Hg2SiS4 (space group I-42m), (101) facet, 10.1 Å film
functional: r²SCAN
surface energy: 0.2 J/m²

TiVO4 (space group Pmma), (001) surface, 9.4 Å film
functional: r²SCAN
surface energy: 1.6 J/m²

Ti3N (space group R-3c), (10-10) surface, 5.9 Å film
functional: PET-MAD-S 1.6 (machine-learned potential)
surface energy: 2.6 J/m²

Ti2VC2 (space group C2/m), (001) surface, 22.1 Å film
functional: r²SCAN
surface energy: 2.6 J/m²

Ir3Al4 (space group R-3m), (0001) surface, 13.5 Å film
functional: mBEEF
remark: doubtful: it includes the strain energy of another functional's geometry
surface energy: 1.7 J/m²

MgZnS2 (space group I-42d), (110) facet, 7.8 Å film
functional: HSE
surface energy: 0.5 J/m²

Ru3CoAl4 (space group I4/mmm), (100) facet, 6.2 Å film
functional: HSE
remark: doubtful: it includes the strain energy of another functional's geometry
surface energy: 2.1 J/m²

Pd2Ni2AgIn5 (space group P3m1), (11-20) surface, 8.8 Å film
functional: HSE
remark: doubtful: it includes the strain energy of another functional's geometry
surface energy: 1.0 J/m²

HfTaAg (space group P4/nmm), (110) facet, 14.4 Å film
functional: MS-PBEl
remark: doubtful: it includes the strain energy of another functional's geometry
surface energy: 1.8 J/m²

Bi2Si2O7 (space group C2/m), (110) facet, 5.6 Å film
functional: GGA-PBEsol
surface energy: 0.7 J/m²

YHfCu4 (space group P4/mmm), (101) surface, 9.3 Å film
functional: AM05
remark: doubtful: it includes the strain energy of another functional's geometry
surface energy: 2.1 J/m²

Ti2Nb2CN3 (space group P4/mmm), (110) surface, 6.5 Å film
functional: HISS
remark: doubtful: it includes the strain energy of another functional's geometry
surface energy: 1.5 J/m²

PtNi2B (space group Cmcm), (010) surface, 8.3 Å film
functional: HSE
remark: doubtful: it includes the strain energy of another functional's geometry
surface energy: 1.9 J/m²

InTeS (space group Cmcm), (001) surface, 14.2 Å film
functional: r²SCAN
remark: doubtful: it includes the strain energy of another functional's geometry
surface energy: 0.2 J/m²

Ba2Ag (space group P-3m1), (10-10) facet, 8.2 Å film
functional: r²SCAN
surface energy: 0.4 J/m²

SrSbO2Cl (space group P21/m), (110) facet, 10.5 Å film
functional: BEEF-vdW
remark: doubtful: it includes the strain energy of another functional's geometry
surface energy: 0.4 J/m²

TaNbW2 (space group Fm-3m), (110) facet, 6.8 Å film
functional: PET-OMAD-S (machine-learned potential)
surface energy: 3.0 J/m²

GaAlAs2 (space group Imm2), (100) facet, 5.6 Å film
functional: r²SCAN
surface energy: 0.3 J/m²

TiIrZn2 (space group F-43m), (110) surface, 8.6 Å film
functional: GGA-PBEsol
remark: doubtful: the cells may differ in a second way, such as a distortion that only some of them made, so their differences needn't come from the stated change
surface energy: 1.8 J/m²

TiMnIrSn (space group F-43m), (110) facet, 8.7 Å film
functional: r²SCAN
remark: doubtful
surface energy: 1.0 J/m²

Ba3Mg4La (space group P4/mmm), (110) surface, 14.6 Å film
functional: r2SCAN+D3(BJ)-ATM
remark: doubtful: it includes the strain energy of another functional's geometry
surface energy: 0.6 J/m²

Ag2HgSiSe3Te (space group Cm), (010) facet, 8.3 Å film
functional: r2SCAN+SOC
remark: doubtful: it includes the strain energy of another functional's geometry
surface energy: 0.3 J/m²

LaYAgAl (space group F-43m), (110) surface, 5.2 Å film
functional: MS-PBEl
remark: doubtful: it includes the strain energy of another functional's geometry
surface energy: 0.9 J/m²

Ti2TaRh3 (space group P4/mmm), (110) facet, 4.1 Å film
functional: r²SCAN
surface energy: 2.2 J/m²

Sr2CaBN3 (space group P4/mmm), (110) surface, 10.4 Å film
functional: rev-vdW-DF2
remark: doubtful: it includes the strain energy of another functional's geometry
surface energy: 0.6 J/m²

Y6CoCu5 (space group Immm), (001) surface, 7.2 Å film
functional: HSE12
remark: doubtful: it includes the strain energy of another functional's geometry
surface energy: 1.1 J/m²

Co6Ga5Ge (space group Cmmm), (010) surface, 12.1 Å film
functional: PET-OMat-S (machine-learned potential)
surface energy: 1.1 J/m²

HgZnSe2 (space group I-42d), (110) surface, 6.3 Å film
functional: r2SCAN+SOC
remark: doubtful: it includes the strain energy of another functional's geometry
surface energy: 0.3 J/m²

Rb2CuTaSe4 (space group Fddd), (010) facet, 10.4 Å film
functional: HISS
remark: doubtful: it includes the strain energy of another functional's geometry
surface energy: 0.2 J/m²

VW3Cr4 (space group P4/mmm), (110) facet, 4.2 Å film
functional: HSEsol
remark: doubtful: it includes the strain energy of another functional's geometry
surface energy: 3.9 J/m²

iron(II) carbodiimide (FeCN2) (space group P63/mmc), (11-20) facet, 7.6 Å film
functional: PET-OMat-S (machine-learned potential)
remark: not the ground state
surface energy: 0.3 J/m²

AuIn4Sb (space group R-3m), (11-20) facet, 6.9 Å film
functional: PET-MAD-S 1.6 (machine-learned potential)
surface energy: 0.5 J/m²